Computed values

Compound  Space group  Functional  Remark  Result
RhGe2  #225  PET-OMat-S (machine-learned potential)  -  compression modulus 119 GPa
VFeIrNi  Pmmm  optB86b-vdW  doubtful  D(E) averaged from about 0.2 eV below to about 0.2 eV above EF 0.663 states/eV per atom; Fermi-surface average of vF 3.144 10⁵ m/s; spin polarization near the Fermi level -32.26 %; highest spin moment of any atom 1.935 μB